According to r2SCAN+rVV10, the etch step (*O)2SiF2 + PF5(g) → (*O)SiF3 + *OPF4 (PF5 breaking the Si-O back bond; once the site has reacted with 1 HF) on a-SiO₂ surface with OH coverage of 4.1 nm⁻² (attack on the 1.59 Å bond of the Si with pre-reaction bonds to F (1.57, 1.58 Å) and O (1.59, 1.61 Å), in a cell of 1.45 nm²) (remark: one patch of a glass that a learned potential made; one site of one small amorphous model; the surface is metastable, as it has a lower form; charges from the smooth valence density) has a Bader effective charge of the reacting Si atom at the reaction's saddle point of 3.28 e, a Bader effective charge of the reacting O atom at the reaction's saddle point of -1.58 e, a Bader effective charge of the reacting P atom at the reaction's saddle point of 3.85 e and a Bader effective charge of the reacting F atom at the reaction's saddle point of -0.82 e.

At the r2SCAN+rVV10 level, the reaction BuNH2 → C4H10N* + H* (by N-H scission, opening one of the surface's Si-N bonds; BuNH2 = butylamine) on amorphous Si₃N₄ with 4.3 NH₂ and 4.3 NH per 100 Å² of surface (lateral cell area: 1.16 nm²) (remark: one patch of a glass that a learned potential made; the slab has a lower form) shows an atoms-in-molecules (AIM) charge of the reacting Si atom at the transition state of 3.13 e and an atoms-in-molecules (AIM) charge of the reacting H atom at the transition state of 0.51 e.